Simulation summary

Q: What does DFT (PBEsol) give for the (100) surface of WCo2Ni (space group I-4m2) (3.5 Å film) (remark: doubtful: this method may have relaxed the cell to another structure than the given one)?
A: The E_vac − EF is 4.84 eV.

Task: estimate the r2SCAN meta-GGA result for the (100) surface of TiIrAl2 (space group I-4m2) (7.8 Å film).
Answer: E_vac − EF 4.34 eV

Task: estimate the HSE06 hybrid DFT result for the FeTa5(101) surface (space group P4/mmm) (d_slab = 12.1 Å).
Answer: E_vac − EF 3.66 eV

Q: What does HSE06 hybrid DFT give for the Zn4PtY5(110) surface (space group P4/mmm) (d_slab = 10.0 Å)?
A: The E_vac − EF is 3.44 eV.

Q: What does WC give for a (001) surface slab of Ni6CoHf2 (roughly 12 angstroms thick, using the ordered phase's crystallographic axes)?
A: The E_vac − EF is 4.72 eV.

Q: What does r2SCAN meta-GGA give for the Ni4Co(001) surface (space group I4/m) (d_slab = 5.2 Å)?
A: The E_vac − EF is 4.85 eV.

Q: What does HISS give for a (0001) surface slab of Ni3Nb (slab thickness of about 13 Å)?
A: The E_vac − EF is 5.02 eV.

Task: estimate the mBEEF result for a (001) surface slab of ZnRhMg (about 14 Å thick, orientation given in the ordered crystal's axes, with silver in place of the outermost magnesium).
Answer: E_vac − EF 4.84 eV

Q: What does DFT-LDA give for the (10-10) surface of Y3PTe2 (space group P-3m1) (14.3 Å film)?
A: The E_vac − EF is 3.64 eV.

Task: estimate the DFT (PBEsol) result for the (0001) surface of PdCu3Ga3 (space group P63/m) (4.2 Å film).
Answer: E_vac − EF 4.74 eV

Task: estimate the DFT (PBEsol) result for the InMg2SrGe(100) surface (space group I4mm) (d_slab = 6.8 Å).
Answer: E_vac − EF 3.55 eV

Q: What does r²SCAN-L give for the Cu2Pt3Mo(101) surface (space group P4/mmm) (d_slab = 10.7 Å)?
A: The E_vac − EF is 4.97 eV.

Q: What does DFT-LDA give for the CdPb5S6(010) surface (space group C2/m) (d_slab = 6.2 Å) (remark: doubtful)?
A: The E_vac − EF is 4.61 eV.

Task: estimate the DFT-LDA result for the RhTi7(100) surface (space group Immm) (d_slab = 7.7 Å).
Answer: E_vac − EF 3.07 eV

Task: estimate the HSE06 hybrid DFT result for the (100) surface of TiV3 (space group P4/nmm) (4.5 Å film).
Answer: E_vac − EF 3.55 eV

Q: What does r2SCAN meta-GGA give for the (11-20) surface of VPdS2 (space group P-6m2) (9.2 Å film)?
A: The E_vac − EF is 4.69 eV.

Q: What does HSEsol give for a (100) film of BaPdGe3 (about 9 Å thick, with Pt for the outermost Pd)?
A: The E_vac − EF is 3.92 eV.

Q: What does DFT-LDA give for the Al3GaLa(100) surface (space group I4mm) (d_slab = 6.4 Å)?
A: The E_vac − EF is 4.13 eV.

Task: estimate the vdW-DF2 result for a neutral Hf-on-Ta antisite defect in a sheet of TaHf2Se6 (supercell of 36 atoms).
Answer: E_vac − EF 5.22 eV

Task: estimate the r2SCAN meta-GGA result for the SnPdBa(001) surface (space group P2_13) (d_slab = 10.6 Å).
Answer: E_vac − EF 3.31 eV

Task: estimate the HSE06 hybrid DFT result for the Sn2Ni3Sb(110) surface (space group Cmcm) (d_slab = 5.9 Å).
Answer: E_vac − EF 4.41 eV

Q: What does DFT (PBEsol) give for the (001) surface of YbPdZn (space group Pnma) (3.9 Å film) (remark: doubtful: the k-mesh, or the interpolation on it, may be too coarse)?
A: The E_vac − EF is 3.12 eV.

Task: estimate the DFT-LDA result for a (100) film of V3Ga2 (about 10 Å thick).
Answer: E_vac − EF 4.63 eV

Q: What does DFT (PBEsol) give for the Zn4Ag(110) surface (space group C2/m) (d_slab = 10.5 Å)?
A: The E_vac − EF is 4.37 eV.

Q: What does HSE06 hybrid DFT give for the Zn6Zr2Sc(10-10) surface (space group P6/mmm) (d_slab = 19.2 Å)?
A: The E_vac − EF is 4.38 eV.

Q: What does DFT-LDA give for the Hf4S(001) surface (space group P2/c) (d_slab = 5.7 Å)?
A: The E_vac − EF is 3.57 eV.

Q: What does HSE06 hybrid DFT give for a (101) surface slab of CuNb2 (about 8 Å thick, with silver in place of the outermost copper)?
A: The E_vac − EF is 4.14 eV.

Q: What does DFT-LDA give for the NiV(110) surface (space group P4/mmm) (d_slab = 5.3 Å)?
A: The E_vac − EF is 4.60 eV.

Q: What does r²SCAN+D3(BJ) give for a 2D sheet of NbS2 (space group P-6m2) (4 ML)?
A: The E_vac − EF is 6.26 eV.

Q: What does r2SCAN meta-GGA give for a (100) surface slab of NiRu3Y4 (slab thickness ca. 7 Å, Miller indices {110} in the underlying cubic lattice, Pt substitution at the outermost Ni positions)?
A: The E_vac − EF is 3.86 eV.

Task: estimate the DFT (PBEsol) result for a (100) surface slab of Ti2WHfO8 (thickness ≈ 10 Å, indexed as {100} in the underlying tetragonal cell).
Answer: E_vac − EF 4.84 eV

Q: What does DFT-LDA give for the Ni3Fe4(11-20) surface (space group R3m) (d_slab = 6.2 Å)?
A: The E_vac − EF is 4.10 eV.